Simulation summary

Calculations on YbNiIn4 [Cmcm] with r²SCAN yield a states at the Fermi level per eV per atom of its element (Yb 5d) of 0.34, a states at the Fermi level per eV per atom of its element (Yb 4f) of 0.86, a states at the Fermi level per eV per atom of its element (Ni 3d) of 0.35, a states at the Fermi level per eV per atom of its element (In 5s) of 0.055 and a states at the Fermi level per eV per atom of its element (In 5p) of 0.23.